DFT results

At the r2SCAN on r2SCAN+rVV10 geometries level, a free-standing (001) slab of polar orthorhombic (Pca21) HfO₂ with 6 cation layers (polar axis: c, cell area: 26 Å², H₂O uptake: 2 per face per cell, face labels: as-cut polarization) (remark: the same calculation in r2SCAN+rVV10 missed its lab check; the film left that phase as it relaxed, and what it became depends on the search; rough, as the bare film leaves this phase) shows a reaction energy per H₂O taken up by the bare film (negative if exothermic) of -1.408 eV.